DFT-PBEsol predicts that Sn6STe5 [P-3m1] (-4.5% biaxial strain in the (10-10) plane, other dimensions held) (remark: doubtful: differences from other cells or methods may come from unequal k-meshes, smearings or other settings; without LO-TO splitting) has a highest phonon wavenumber at q = 0 (without LO–TO splitting) of 213 cm⁻¹. DFT-PBEsol gives rhombohedral AuSr2Sb [R-3m] (same cell size and shape as Sr2AuAs) a computed energy gap of 0.00 eV. DFT-HSE06 gives trigonal Hf2YN3 [P-3m1] a formation energy from the elements of -1.82 eV per atom. DFT-r2SCAN gives CaZn3Se3Te [R3m] a computed energy gap of 1.22 eV. BEEF-vdW predicts that monoclinic Mo2VTa [C2/m] has a computed energy gap of 0.00 eV. rigid-ion Morse (force field) predicts that ilmenite-type calcium metastannate (+1% (0001) biaxial strain) has a total energy per atom referenced to zero strain of 2.263 meV per atom and a mean in-plane stress σ∥ (positive = tensile) of 2.683 GPa. DFT-r2SCAN predicts that Rh4Cu [I4/m] has a volume of 13.4 Å3/atom. DFT-PBEsol gives rhombohedral WSc6O12 [R-3] a lowest zone-centre optic mode frequency (negative when imaginary) of 132.9 cm⁻¹, a mean high-frequency relative permittivity of 5.290, a n_avg (long-wavelength limit, mean over directions) of 2.300 and a ne − no of -0.054. DFT-PBEsol gives tetragonal Al2GeSe [I-42d] (remark: doubtful) a static k value of 14.0. DFT-PBEsol predicts that monoclinic Ga3AgLa2 [Cm] has an electron-phonon resistivity at 300 K of 64.4 micro-ohm cm. DFT-r2SCAN gives CsTaOBrCl3 [P1] a theoretical density of 4.231 g/cm³, an average nearest-neighbor distance of 2.396 Å, a cell parameter a of 3.960 Å, a cell length b of 6.875 Å, a c of 8.176 Å and an average first-shell bond length around the Ta site of 1.805 Å. SCAN+rVV10 gives cubic Na4BrF3 [Pm-3m] (remark: doubtful: the cell and its end members may not have kept one structure) a ΔH_mix relative to NaF (Fm-3m) and NaBr (Fm-3m) of 242.9 meV per atom. DFT-PBEsol gives tetragonal GaMnV [I4mm] (under uniaxial strain of +0.75% in the [001] direction) an electronic density of states near the Fermi level (within about 0.2 eV) of 1.047 states/eV per atom, an avg. Fermi velocity vF of 2.090 10⁵ m/s, a total energy per atom referenced to zero strain of 0.410 meV per atom and a σ_uniaxial (tensile > 0) of 1.440 GPa. MACE-MPA-0 (machine-learned potential) predicts that tetragonal AlIr2Sr2Si [P4mm] (-3% (001) biaxial strain) has a volume of 23.7 Å3/atom. DFT-PBEsol gives tetragonal ZnCd2Mg3Se6 [P-4m2] a computed minimum direct band gap of 1.498 eV. DFT-PBEsol gives orthorhombic RuV5 [Cmmm] (+1.5% equibiaxial strain in (100), other strain components zero) a lowest zone-centre optic mode frequency (negative when imaginary) of 204.2 cm⁻¹. SevenNet-l3i5 (machine-learned potential) predicts that rhombohedral SnGe2Pb5 [R3m] (remark: doubtful: it relaxed to a cell whose proportions differ from the given one's by over 8%; without LO-TO splitting) has a highest phonon wavenumber at q = 0 (without LO–TO splitting) of 225 cm⁻¹. WC predicts that orthorhombic Ga2InP3 [Pmm2] (remark: doubtful: it includes the strain energy of another functional's geometry) has a formation energy from the elements of -0.31 eV per atom. optB88-vdW gives monoclinic Pt3GeSe4Te4 [Cm] a computed energy gap of 0.00 eV. DFT-HSE06 gives trigonal AlIn2NSb2 [P3m1] a lowest zone-centre optic mode frequency (negative when imaginary) of 31.23 cm⁻¹. GAM predicts that CsBe4P3 [P4/mmm] (+1% uniaxial strain along [100]) has a volume of 17.0 Å3/atom. PET-OMat-S (machine-learned potential) predicts that trigonal Hg8S3SeTe4 [P3m1] (remark: without LO-TO splitting) has a highest phonon wavenumber at q = 0 (without LO–TO splitting) of 235 cm⁻¹. rVV10 gives monoclinic In2Lu2Se5S [Cm] a K0 of 37 GPa. PET-MAD-S 1.6 (machine-learned potential) gives tetragonal Ir6HfZr [P4/mmm] (remark: without LO-TO splitting) a highest phonon wavenumber at q = 0 (without LO–TO splitting) of 217 cm⁻¹.